1. Y4Ge2SeS in R3m: DFT-PBEsol formation energy -1.36 eV atom⁻¹
2. V2MoGe2 in P4/mbm: DFT-HSE06 density of states N(E) averaged over approximately EF ± 0.2 eV 0.529 states/eV per atom
3. Pb2CGe in R3m: DFT-r2SCAN density of states N(E) averaged over approximately EF ± 0.2 eV 0.222 states/eV per atom, Fermi velocity averaged over the Fermi surface 5.760 10⁵ m/s
4. AlGaNAs in Pmm2, Pmm2 ordering, 67% unlike pairs: SCAN (remark: doubtful: it includes the strain energy of another functional's geometry) configurational energy relative to the ordered Pmm2 structure containing 44% unlike pairs -5.288 meV/atom
5. C16H8Se3 in P2_12_12_1: vdW-DF-cx calculated smallest valence-to-conduction band gap at the same k-point 2.696 eV
6. CaAg2CuF8 in I-4, constrained to the BaAg2CuF8 lattice: DFT-PBEsol net magnetization 0.03 Bohr magnetons per atom
7. BeAs2 in C2/c, under 8 GPa pressure: revTPSS hole effective mass mh* harmonically averaged over directions 0.171 m_e
8. Mg2CdHgSe4 in I-42m: DFT-PBEsol a-axis lattice constant 6.051 Å, unit-cell edge length c 11.92 Å, crystallographic density Dx 5.155 g/cm^3, mean nearest-neighbour (NN) spacing 2.590 Å
9. Ni2Al in Pnma: DFT-PBEsol volume 11.2 Å³ per atom
10. NaSeO4 in P-1: DFT-r2SCAN calculated E_gap 3.90 eV
11. ruthenium monosilicide in P4/nmm: DFT-PBEsol B0 225 GPa
12. Al2SeS, free-standing 2D crystal: DFT-r2SCAN hole effective mass mh* harmonically averaged over directions 2.623 m_e
13. TiPdNiAl in P-6m2, +1% biaxial strain in the (10-10) plane: EAM (force field) energy difference ΔE with respect to the unstrained lattice 1.001 meV/atom, avg. in-plane stress (+ = tension) 0.992 GPa
14. V2MoIr9 in P4/mmm: DFT-PBEsol B0 359 GPa
15. Sr2MgSO6 in Fm-3m: SevenNet-0 (machine-learned potential) B0 148 GPa
16. Pd5AuCd2 in I4/mmm: SevenNet-l3i5 (machine-learned potential) (remark: without LO-TO splitting) maximum zone-center phonon frequency (no LO-TO splitting) 181 cm⁻¹
17. Be2BO3H in R-3c, (0001) biaxial strain, ε = +3%: DFT-r2SCAN (remark: doubtful: two programs disagree under PBEsol) energy difference ΔE with respect to the unstrained lattice 20.67 meV/atom
18. Ag2ZnGeSe3Te in Cm: DFT-HSE06 calculated E_gap 0.56 eV
19. Ni2CoPb in F-43m, on the lattice of Ni2CoSn: DFT-PBEsol (remark: doubtful) density of states N(E) averaged over approximately EF ± 0.2 eV 1.167 states/eV per atom, largest local spin magnetic moment μ_spin 0.000 Bohr magnetons
20. MgCd4Se5 in I-4: DFT-r2SCAN elastic stiffness coefficient c33 63.45 GPa, elastic stiffness coefficient c44 23.27 GPa, Poisson's ratio (Voigt–Reuss–Hill average) 0.361, longitudinal acoustic velocity (polycrystalline average) 3.777 km/s, polycrystalline shear wave velocity 1.760 km/s, Debye temperature from elastic constants 193.6 K
21. InAl11O17 in P63/mmc, -1% biaxial strain in the (10-10) plane: DFT-r2SCAN volume 10.5 Å³ per atom
22. ZnAl2O4 spinel in Fd-3m, +1% uniaxial strain along [110]: LAK CBM effective mass 0.37 m_e
23. Ge2Si3 in Imma, (010) biaxial strain, ε = +2%: DFT-r2SCAN calculated smallest valence-to-conduction band gap at the same k-point 0.563 eV
24. β-ditantalum nitride, +1.2% [1-100] uniaxial strain: DFT-r2SCAN mean lateral strain ε_lat -0.333 %